First-principles data

Task: estimate the hybrid DFT (HSE06) result for Ge incorporated on the Al sublattice neighboring Ge incorporated on the Al sublattice in alpha-aluminium oxide (charge +1, spin 1/2, about C3 symmetry, nucleus: O with 4 Al at 1.85 to 1.97 Å, 4.19 Å from the atom with the most spin, mean of 3 alike) (remark: this charge is never the stable one).
Answer: isotropic ¹⁷O hyperfine constant A_iso -4.12 MHz, axial component of the ¹⁷O hyperfine tensor, (A∥ − A_iso)/2 -0.59 MHz, ¹⁷O quadrupole coupling constant 2.24 MHz, asymmetry parameter of the electric-field-gradient (EFG) tensor 0.28, integrated spin magnetization in the atom's Voronoi volume 0.003 electrons and p contribution to the site's PAW-sphere spin magnetisation 0.002 electrons

Task: estimate the r²SCAN on HSE06 geometries result for Ag incorporated on the Zr sublattice in monoclinic zirconium oxide (#14) (charge +2, spin 1/2, about C1 symmetry, nucleus: O with 1 Ag at 2.06 Å and 3 Zr at 2.19 to 2.38 Å, 2.72 Å from the atom with the most spin) (remark: a lower, rearranged state exists; in a test radical the isotropic part was over 25% off the all-electron value).
Answer: isotropic ¹⁷O hyperfine constant A_iso -5.08 MHz and axial component of the ¹⁷O hyperfine tensor, (A∥ − A_iso)/2 -5.20 MHz

Q: What does PBEsol on HSE06 geometries give for Nb incorporated on the Hf sublattice neighboring an O monovacancy in baddeleyite-type hafnium dioxide (charge -3, spin 1, on the O site with 3 Hf at a mean 2.08 Å, about C1 symmetry, nucleus: O with 2 Hf at 1.98 to 2.05 Å and 1 Nb at 2.17 Å, 2.17 Å from the atom with the most spin) (remark: the ground state is unsure)?
A: The isotropic ¹⁷O hyperfine constant A_iso is 2.51 MHz, the axial component of the ¹⁷O hyperfine tensor, (A∥ − A_iso)/2 is 0.81 MHz, the ¹⁷O quadrupole coupling constant is -1.38 MHz and the integrated spin magnetization in the atom's Voronoi volume is 0.050 electrons.